First-principles data

fluorine at a Σ5 (001) twist boundary in body-centered cubic molybdenum, solute coverage 1.01 atoms/nm²
functional: r2SCAN
remark: this method missed its lab check
lowest segregation energy E_seg,min with respect to the most stable solute site in bulk Mo (negative if bound): -2.46 eV

InGaZnO₄ quenched into the amorphous state at 270 K ps⁻¹, Zn atom (neighbours O at 1.99, 2.00, 2.05 and 2.05 Å; nearest metal Zn at 2.94 Å), sample 4, generated by quenching, no defect introduced
functional: r2SCAN
remark: not checked against measurements; a learned potential made the glass
Zn 1s BE shift (initial state only) vs. mean Zn BE of the defect-free film: 0.02 eV

Ge (Fd-3m) doped with 1.85 at.% substitutional Bi (8.1×10²⁰ cm⁻³), periodic neutral impurities, r2SCAN lattice of the undoped host, spin-orbit coupling neglected, conduction band minimum taken at the L point
functional: TASK on r2SCAN geometries
remark: the same calculation in HSE06 missed its lab check; the sampled k-points may miss some valleys
E_F − E_V: 1.165 eV
optical band gap widening: 0.507 eV
optical effective mass of the conduction electrons: 0.176 m0
intraband plasma frequency: 2.52 eV

CF₃COOH adsorbed on the clean Cu₂O(111) surface, coverage 0.81 per nm², reacted: split into C2O2F3 (on Cu) and H (on O), 1 O-H bond opened
functional: rev-vdW-DF2//r2SCAN+rVV10
remark: not checked against measurements; other products may be lower
ΔE_ads, reactive, from the gas phase (exothermic < 0): -1.48 eV

methyl-terminated OSG (SiCOH) with Me/Si = 1.0 (Si₂₂C₂₂O₃₃H₆₆ cell), one Xe atom, bottleneck geometry for a single cell: centre to nearest atom of the empty glass 1.77 Å, shortest guest–glass separation Xe···H 2.82 Å
functional: r2SCAN on r2SCAN+rVV10 geometries
remark: not checked against measurements; the glass is a bond-switching model
permeation energy barrier ΔE_perm (top of the easiest pathway through the glass, with the free gas as zero): 0.53 eV
energy barrier for diffusion along the easiest path through the glass (highest point minus lowest-energy site): 0.46 eV

isolated system of one neutral nitrogen atom and one neutral iridium atom, lowest state found, φ defined by V(r) = (Z_1Z_2e²/4πε_0r)φ(r)
functional: scalar-relativistic r2SCAN
remark: not checked against measurements
Coulomb screening function at an internuclear distance of 0.5 Å: 0.0523
Coulomb screening function at an internuclear distance of 0.6 Å: 0.0344
Coulomb screening function at an internuclear distance of 0.7 Å: 0.0221

adsorbed indium cluster of 3 atoms on clean α-Al₂O₃(0001), no reaction with the surface
functional: PBEsol
remark: the same calculation in r2SCAN+rVV10 missed its lab check; the heaped form may be barely stable, or a saddle; the flat form isn't level
energy of the heaped or upright form less the flat-lying form: 0.80 eV

slab model of the cubic HfO₂ (111) surface (Fm-3m, free-standing, 2 cation layers), pristine surface
functional: HSE06 on r2SCAN+rVV10 geometries
remark: this method missed its lab check; the k-mesh can miss a band edge
E_vac − E_VBM(bulk) averaged over both surfaces: 7.67 eV

amorphous In₂O₃ (a-In₂O₃), In atom (bonded to 5 O; to 6 O without the defect; 2.07 Å from the defect) at an O vacancy (charge 0; the missing O was bonded to 4 In; nearest metals In at 1.6 Å, In at 2.1 Å, In at 2.1 Å and In at 2.7 Å)
functional: r2SCAN
remark: such values missed their lab check, which had only other elements; a learned potential made the glass; it may ionize in a larger cell
indium-115 quadrupolar coupling C_Q: -140 MHz
electric field gradient asymmetry parameter: 0.10

tetragonal tungsten disilicide
functional: RPBE
a-axis length: 3.2433 Å
lattice constant c: 7.8982 Å
experiment: a = 3.212, c = 7.88 Å (tetragonal)

the reaction Ti(N(CH3)2)* + H* → Ti* + HN(CH3)2* on Si-terminated TiSi(210) (axes b < c < a)
functional: harmonic transition-state theory on rev-vdW-DF2
remark: this method missed its lab check on barriers; the saddle is only one stage's, and another may be higher; DFT didn't follow the whole path
log10 of the forward rate constant in site⁻¹ s⁻¹ at 200 °C and unit coverages: -3.3
log10 of the forward rate constant in site⁻¹ s⁻¹ at 300 °C and unit coverages: -0.5
log10 of the forward rate constant in site⁻¹ s⁻¹ at 400 °C and unit coverages: 1.4
log10 of the site-normalized backward rate constant in s⁻¹ at unit coverages, 300 °C: 5.8

gaseous As(SH), name: (sulfanyl)arsenic
functional: ωB97M-V without VV10//ωB97X-D3(BJ)
electric dipole moment: 0.87 D

CH₃C(C)CH(ads) on Ru(101̄5)
functional: rev-vdW-DF2
nearest surface Ru distance from adsorbate C: 1.99 Å
largest C-C bond length inside the adsorbate: 1.51 Å
intra-adsorbate C–H bond length: 1.10 Å

Ti-doped polar orthorhombic ZrO₂ (Pca2₁) with Ti on 6.25% of cation sites, in-plane lattice fixed to the polar phase's (111) plane at -2% biaxial strain, most stable orientation of this phase, one Zr₃₀Ti₂O₆₄ special quasirandom structure
functional: r2SCAN+rVV10
remark: not checked against measurements
ΔE relative to the polar Pca2_1 film: -0.4 meV per formula unit

cubic tantalum (#229), free-standing (110) slab, 1.17 nm thick,, slab of 5 atomic layers, ordered Cl adlayer (6.5 atoms/nm²) on the top surface
functional: r2SCAN
remark: this method missed its lab check on elements' work functions
average work function of the top and bottom surfaces: 4.51 eV

gas-phase dissociative electron attachment e⁻ + CuH(acac) → Cu(acac) + H⁻, acac: acetylacetonato
functional: ωB97M-V//ωB97X-D3(BJ)
remark: not checked against measurements
thermodynamic threshold (T = 0 K): 1.11 eV